Formula & Space group & Case & Method & Result \\
\hline
ordered Zr$_{0.5}$Ti$_{0.5}$Cl$_{3}$ & P-31m & - & PBE+D3(BJ) & formation energy per atom -1.8 eV atom⁻¹ \\
B2 ScRu & - & (110)-oriented surface, film 18.2 angstroms in thickness & r²SCAN & electronic DOS in a window of about ±0.2 eV centered on the Fermi energy 0.843 states/eV per atom \\